Computed values

| Compound | Symmetry | System | Method | Remark | Surface energy [J/m2] |
|---|---|---|---|---|---|
| monoclinic MoS3 (molybdenum trisulphide) | P21/m | (100) facet, another termination | r²SCAN+rVV10 | perhaps lowered by a distortion | 0.22 |
| Hf2N2Po | P-3m1 | (0001) surface | r²SCAN+rVV10 | - | 0.69 |
| (100) orthorhombic VZrP surface | Pnma | - | r²SCAN+rVV10 | - | 2.72 |
| BaSrSb | I4/mmm | (101) surface | r²SCAN+rVV10 | - | 0.62 |
| CaAlSiH | P3m1 | (0001) surface | r²SCAN+rVV10 | - | 0.90 |
| (311) δ-tantalum mononitride surface | Fm-3m | - | r²SCAN+rVV10 | perhaps lowered by a distortion | 1.60 |
| LiCuO2 | C2/m | (10-1) surface | r²SCAN+rVV10 | - | 0.46 |
| (11-20) hexagonal Be2Hf surface | P6/mmm | - | DFT-r2SCAN | perhaps lowered by a distortion | 2.54 |
| (211) B2 MoTa surface | - | - | r²SCAN+rVV10 | - | 3.56 |
| (0001) hexagonal PtKSb surface | P63/mmc | - | DFT-PBE | - | 0.33 |
| (10-10) trigonal ScS2 surface | P-3m1 | - | DFT-PBE | - | 0.12 |
| (001) triclinic SnCs2O2 surface | P-1 | - | r²SCAN+rVV10 | - | 0.19 |
| (311) cubic Ru2PaCa surface | Fm-3m | another termination | DFT-r2SCAN | - | 1.01 |
| RbPd2As2 | I4/mmm | (001) surface | DFT-r2SCAN | - | 0.34 |
| (10-11) hexagonal GaAcGe surface | P-6m2 | - | DFT-r2SCAN | - | 0.71 |
| Th2Rh | I4/mcm | (001) surface | DFT-r2SCAN | - | 1.30 |
| Ba2Rh5B4 | Fddd | (115) surface | DFT-r2SCAN | - | 1.21 |
| tetragonal AlTaO4 (aluminium tantalate) | I41md | (110) facet | DFT-r2SCAN | - | 1.32 |
| (100) orthorhombic ordered K0.875Na0.125ScCl2F2 surface | Fmm2 | - | DFT-r2SCAN | - | 0.40 |
| YSiCl5 | C2/m | (010) surface | r²SCAN+D4 | - | 0.13 |
| (101) orthorhombic RhRe surface | Pmma | - | DFT-r2SCAN | - | 3.45 |
| (10-12) hexagonal PdSmP surface | P63/mmc | - | DFT-r2SCAN | - | 1.14 |
| (111) cubic TcReZr2 surface | Fm-3m | - | r²SCAN+rVV10 | - | 2.82 |
| SrGaSiH | P3m1 | (01-12) surface | r²SCAN+rVV10 | may be polar | 1.07 |
| (110) L21 AlZrCu2 surface | - | - | DFT-r2SCAN | - | 1.89 |
| K2NiF4-type Ca2SiO4 | I4/mmm | (114) surface | DFT-r2SCAN | - | 1.12 |
| (0001) rhombohedral Hf5TlN4 surface | R-3m | - | DFT-r2SCAN | - | 1.54 |
| (100) cubic CdCu2Zr surface | Fm-3m | - | DFT-PBE | - | 1.69 |
| (0001) hexagonal Sn5Ni3Cs surface | P6/mmm | nonmagnetic calculation | DFT-PBE | - | 0.22 |
| (110) antiperovskite SnCa3O surface | Pm-3m | another termination | r²SCAN+rVV10 | may be polar | 1.54 |
| IrPtSi3 | Pnma | (001) surface | DFT-r2SCAN | - | 1.68 |
| (0001) trigonal VRuN surface | P3m1 | - | r²SCAN+rVV10 | - | 2.27 |